Calculations on the etch step (*O)SiF3 + HF(g) + H2O(g) → *OH + H2O(g) + SiF4(g) (HF breaking the last Si-O back bond, with H2O as the proton's relay; once the site has reacted with 2 HF) on (101)-oriented SiO2 in the alpha-cristobalite phase with 4.9 surface F atoms per nm² (1.63 nm² cell) with r2SCAN+rVV10 (remark: this method missed its lab check on barriers; a higher saddle may lie on the way; the saddle covers only a later part of the step) yield an Ea (from the adsorbed state) of 0.69 eV, a transition state energy ETS referenced to the free reactants of -0.55 eV and an overall Ea (max. rise from any state to a later one, incl. desorption) of 1.11 eV.
Calculations on the reaction O-H* + Si(nPr)(OMe)3 → O-Si(nPr)(OMe)2* + MeOH (first ligand exchange) on hydroxylated monoclinic HfO2(-111) with 2.3 terminal and 2.3 bridging OH/nm² (1.31 nm² cell) with rev-vdW-DF2//r2SCAN+rVV10 (remark: r2SCAN+rVV10 missed its lab check on barriers; a lower path may exist) yield an Ea from the adsorbed state of 0.68 eV, a relative energy of the transition state (zero = separated reactants) of -1.07 eV, an activation energy of the reverse reaction starting from the adsorbed products of 1.25 eV and an effective energy barrier including the desorption step (largest climb from any state to any later state) of 1.04 eV.